Calculated properties

| formula | space group | case | method | result |
|---|---|---|---|---|
| SnGe2Te3 | P-3m1 | - | DFT-PBE | V/N 29.0 A^3/atom |
| ZrPtS4 | P2/m | uniaxially strained by -4.5% along [010] | DFT (LDA) | calculated band gap 0.53 eV |